DFT results

[r2SCAN+rVV10//rev-vdW-DF2] N₂O on O/Ru(0001) at an O precoverage of 9.8 atoms/nm², supercell area of 1.02 nm² (remark: the same calculation in rev-vdW-DF2 missed its lab check on clean surfaces): surface binding energy of the adsorbate, E_b (negative if bound) = -0.89 eV
[optB88-vdW//rev-vdW-DF2] SiH2Cl2 adsorbed on Si-terminated IrSi(011) (axes b < a < c) precovered with 2.5 CH2CHCH2 per nm², supercell area of 1.57 nm² (remark: the same calculation in rev-vdW-DF2 missed its lab check on clean surfaces): surface binding energy of the adsorbate, E_b (negative if bound) = -0.49 eV
[optB88-vdW//rev-vdW-DF2] SiH2Cl2 adsorbed on Si-terminated CoSi2(111) precovered with 0.7 iPr-dad per nm², 1.49 nm² cell, iPr-dad: 1,4-diisopropyl-1,4-diazabutadiene (remark: the same calculation in rev-vdW-DF2 missed its lab check on clean surfaces): surface binding energy of the adsorbate, E_b (negative if bound) = -0.57 eV
[ωB97M-V//r2SCAN+rVV10] SiMe3Cl adsorbed on AlN(0001), with OH on three in four of the top Al atoms and H2O on the rest, coverage 1.00 per nm², intact (remark: not checked against measurements; the slab has an unscreened polarization field; the surface is metastable, as it has a lower form): adsorption energy, negative when adsorption is favourable = -0.48 eV
[optB88-vdW//rev-vdW-DF2] SiH3N(CH3)2 adsorbed on Ni-terminated δ-Ni2Si(100) (axes b < a < c) precovered with 22.9 Ni per nm², supercell area of 1.05 nm² (remark: the same calculation in rev-vdW-DF2 missed its lab check on clean surfaces; a pose with a barely broken bond is lower; an adsorbed state may be short-lived; it may split as it lands): surface binding energy of the adsorbate, E_b (negative if bound) = -1.97 eV
[r2SCAN+rVV10] WOCl4 adsorbed on TiN(111), with a full layer of NH in the places of the next N, coverage 1.08 per nm², intact (remark: not checked against measurements; an idealized termination): adsorption energy, negative when adsorption is favourable = -2.17 eV
[r2SCAN+rVV10//rev-vdW-DF2] SiH3CH3 adsorbed on Ru/Si-terminated CsCl-type RuSi(110) precovered with 8.2 CH3 per nm², supercell area of 0.97 nm² (remark: the same calculation in rev-vdW-DF2 missed its lab check on clean surfaces; the surface itself rearranges; the layer rearranges into a higher form than its reference, and a lower one may exist): surface binding energy of the adsorbate, E_b (negative if bound) = -0.32 eV
[RPBE//rev-vdW-DF2] Al(CH₂CHCH₂)(N(CH₃)₂)2 on the Al-terminated Ni₂Al₃(101̄1) surface (remark: the same calculation in rev-vdW-DF2 missed its lab check): surface binding energy of the adsorbate, E_b (negative if bound) = -1.45 eV, formation energy relative to Al(s), CH₄(g), NH₃(g) and H₂(g) = 6.50 eV